Calculated properties

[r²SCAN+rVV10] K6MgTe4 (P63mc): mean Bader charge (K) = 0.78 e, mean Bader charge (Mg) = 1.59 e, mean Bader charge (Te) = -1.57 e
[r²SCAN+rVV10 shifted to the HSE06 gap] Ti3TeS8 (R-3m): calculated onset above band gap = 0.41 eV, onset of direct absorption at 10 per μm = 1.64 eV, direct absorption at 589 nm = 49 per μm, efficiency of an ideal solar cell 0.5 μm thick by direct absorption = 21.0 %